Calculated properties

Calculations on Si: silicon with 2 Cu and 1 H added, in charge state −1, structure 4676d5 with PBEsol yield an energy from the start of 0.15 eV.